DFT results

GeH₂(OH)₂ + H₂O → GeH(OH)₃ + H₂ (gas-phase protonolysis) by ωB97X-D3(BJ) -> length of the first reactant's germanium–hydrogen bond undergoing reaction 1.53 Å, MBO(Ge–H) for the reacting bond in the first reactant 0.94, Hirshfeld partial charge on the Ge atom of the first reactant 0.48 e, reacting H-O bond distance in reactant 2 0.96 Å, Mayer bond index for the H-O bond that reacts in the second reactant 1.00